Simulation summary

DFT (PBEsol) gives one adsorbed Na atom on an Mo(100) substrate a distance to the nearest Mo atom (at the easiest hop's saddle) of 3.15 Å, a height above the clean surface's outermost atom (at the easiest hop's saddle) of 2.62 Å, a Bader charge (at the easiest hop's saddle) of 0.71 e and a magnitude of its Hirshfeld spin moment (at the easiest hop's saddle) of 0.00 μB.